| compound | symmetry | method | ΔEf [eV per atom] |
|---|---|---|---|
| MnNi3Ge2 | P6_3/mmc | r2SCAN meta-GGA | -0.3 |